Task: estimate the r2SCAN on r2SCAN+rVV10 geometries result for an isolated slab with 2 metal-atom layers built from bulk P42/nmc HfO$_2$ in the (110) orientation (3.6 x 3.6 x 5.2 Å reference cell for hkl, uncovered surfaces, symmetry kept fixed) (remark: not checked against measurements).
Answer: energy of the crystal that it was cut from relative to the bulk monoclinic (P21/c) phase 147.5 meV per cation

Task: estimate the PBEsol on r2SCAN+rVV10 geometries result for an isolated slab with 6 metal-atom layers built from bulk P42/nmc Hf$_{0.5}$Zr$_{0.5}$O$_2$ in the (110) orientation (3.6 x 3.6 x 5.2 Å reference cell for hkl, interleaved Hf and Zr planes, top and bottom surfaces each with 1 H$_2$O adsorbed per 26 Å² cell) (remark: not checked against measurements).
Answer: energy of the crystal that it was cut from relative to the bulk monoclinic (P21/c) phase 106.6 meV per cation

Task: estimate the r2SCAN on r2SCAN+rVV10 geometries result for an unsupported (001) nanosheet comprising 3 cationic layers of orthorhombic Pca21-ZrO$_2$ (bulk polarization along c, pristine surfaces, named by the polarization of the unrelaxed slab) (remark: not checked against measurements).
Answer: energy of the crystal that it was cut from relative to the bulk monoclinic (P21/c) phase 50.0 meV per cation